DFT results

r²SCAN gives the (111) surface plane of La5Pt2 (C2/c, #15) a surface energy per unit area of 0.86 J/m^2.

r²SCAN gives the (011) surface plane of Pa2Pt (Fmmm, #69) a surface energy per unit area of 1.73 J/m^2.

r²SCAN predicts that the (100) surface plane of dmitryivanovite (CaAl2O4) has a surface energy per unit area of 1.35 J/m^2.

r²SCAN predicts that the (331) surface plane of fluorite-type CoSi2 (no spin) has a surface energy per unit area of 1.88 J/m^2.

r²SCAN gives the (012) surface of WMn3B4 (Pm) a surface energy per unit area of 2.58 J/m^2.

r2SCAN+rVV10 predicts that the (201) surface plane of KSn4Te5 (C2/m, #12) has a surface energy per unit area of 0.29 J/m^2.

r²SCAN predicts that the (20-1) surface of Zn2Ge2AsP3 (C2) has a surface energy per unit area of 0.90 J/m^2.

r²SCAN gives the (10-11) surface plane of BaPbTeO6 (P312, #149) (remark: may be polar) a surface energy per unit area of 0.80 J/m^2.

r2SCAN+rVV10 predicts that the (210) surface plane of RbAuTe2 (P4/mbm, #127) has a surface energy per unit area of 0.38 J/m^2.

r2SCAN+rVV10 gives the (103) surface plane of NbICl3 (Immm, #71) a surface energy per unit area of 0.29 J/m^2.

r²SCAN predicts that the (010) surface of LaCu3Al2 (Cmmm) has a surface energy per unit area of 1.38 J/m^2.

r2SCAN+rVV10 predicts that the (24-1) surface plane of m-LaNbO4 has a surface energy per unit area of 1.22 J/m^2.

r²SCAN predicts that the (0001) surface of ScIrGe (P-62m) has a surface energy per unit area of 2.06 J/m^2.

r²SCAN predicts that the (11-21) surface plane of MgNiTe2 (P-3m1, #164) has a surface energy per unit area of 0.46 J/m^2.

r²SCAN predicts that the (11-23) surface of YScB4 (P6/mmm) has a surface energy per unit area of 2.31 J/m^2.

r2SCAN+U gives the (10-14) surface plane of rhombohedral perovskite LaCuO3 a surface energy per unit area of 1.19 J/m^2.

r²SCAN gives the (130) surface of RaY2F8 (C2/m) a surface energy per unit area of 0.62 J/m^2.

r2SCAN+rVV10 predicts that the (100) surface plane of Ag2InGaTe4 (I-4, #82) (remark: perhaps lowered by a distortion) has a surface energy per unit area of 0.61 J/m^2.

r²SCAN gives the (40-1) surface plane of LaNi2In2 (C2/m, #12) (no spin) a surface energy per unit area of 0.96 J/m^2.

r2SCAN+rVV10 gives the (332) surface plane of Cs4O (I41/amd, #141) (remark: perhaps lowered by a distortion) a surface energy per unit area of 0.07 J/m^2.

r²SCAN gives the (10-10) surface plane of hexagonal Fe7C3 a surface energy per unit area of 2.20 J/m^2.

r²SCAN predicts that the (131) surface plane of Zr3AlO (Cmcm, #63) has a surface energy per unit area of 1.83 J/m^2.

r²SCAN gives the (10-11) surface plane of Zn2Ti5N3 (R-3m, #166) a surface energy per unit area of 1.96 J/m^2.

r2SCAN+rVV10 gives the (110) surface of Al2CTe (I-42d) a surface energy per unit area of 1.31 J/m^2.

r2SCAN+rVV10 predicts that the (131) surface plane of Sc3Bi2Te (C2/m, #12) has a surface energy per unit area of 0.59 J/m^2.

r²SCAN predicts that the (100) surface plane of Sc3MgIn (Cmcm, #63) has a surface energy per unit area of 1.19 J/m^2.

r²SCAN gives the (0001) surface plane of Sc2In4O9 (P-3c1, #165) a surface energy per unit area of 1.37 J/m^2.

r²SCAN predicts that the (201) surface plane of Hf2ZrN4 (Pnma, #62) has a surface energy per unit area of 1.56 J/m^2.

r²SCAN gives the (0001) surface plane of RbNaCrO4 (P31c, #159) (no spin) (remark: may be polar) a surface energy per unit area of 0.39 J/m^2.

r²SCAN gives the (010) surface plane of Ag2AsSe3 (Imm2, #44) a surface energy per unit area of 0.20 J/m^2.

r²SCAN gives the (-221) surface plane of YMoN2 (P-1, #2) a surface energy per unit area of 1.15 J/m^2.

r²SCAN gives the (010) surface of Cu2ZnSiS4 (Pmn21) a surface energy per unit area of 0.29 J/m^2.